DFT results

When the (010) surface of Sr2CaMoO6 (P21/c) is calculated with r2SCAN meta-GGA, the surface energy is 1.07 J/m2.
We ran r²SCAN+rVV10 on Cd4ZnS5 (P3m1) and found that its formation energy is -0.80 eV/atom.
When Re7MnB16 (P-6m2) is calculated with r2SCAN meta-GGA, the formation energy is -0.42 eV/atom.
When Si39C41 (Cm) is calculated with HSE06 hybrid DFT, the density is 3.24 g/cm³.
When CaPb2Y7Bi6Te24 (R3m) is calculated with r²SCAN+rVV10, the volume is 34.7 Å³/atom.
We ran r2SCAN meta-GGA on the (151) surface of Fe2NiSi3 (Cmmm) and found that its work function is 4.71 eV.
We ran r2SCAN meta-GGA on the (110) In3GeO6 surface (Cmc2_1) and found that its adsorption energy of whole H2 in r2SCAN is -0.07 eV.
When a neutral N vacancy in Zn3Sc3N5 (P63/mmc) (N-rich) is calculated with r2SCAN meta-GGA, the formation energy is 0.30 eV.
We ran r2SCAN meta-GGA on the (100) Cs12Ag6Bi5AuCl36 surface (C2/m) and found that its surface energy is 0.17 J/m2.
We ran r²SCAN+rVV10 on the (10-13) anti-NiAs-type rhodium monoboride surface and found that its surface energy is 2.52 J/m2.
When the (0001) ScAg5 surface (P-62m) is calculated with the study of adsorption in HSE06+D4 (starting from r²SCAN's structures), the adsorption energy of H by HSE06+D4 is -0.42 eV, the adsorption energy of CO by HSE06+D4 is -1.00 eV and the adsorption energy of H less that of CO by HSE06+D4 is 0.58 eV.
We ran r2SCAN meta-GGA on CaLu2O4 (Fd-3m) and found that its density is 7.20 g/cm³, its energy above competing phases is 36 meV/atom and its cohesive energy is 6.80 eV/atom. As measured, CaLu2O4 (CaFe2O4 type, Pnma) has a density of 8.09 g/cm³ (single crystal, X-ray diffraction).